Calculated properties

tetragonal Ag₃Zr₂ (P4/nmm, tetragonal), face: (1 1 0), rich: Ag
functional: r2SCAN+rVV10
γ_(110) (most stable termination, Ag-rich limit): 1.43 J m-2